Simulation summary

crystal, space group, functional, shear modulus of elasticity [GPa], elastic modulus [GPa]
orthorhombic PtCuZn2, "Pmmn, #59", r2SCAN, 42, 116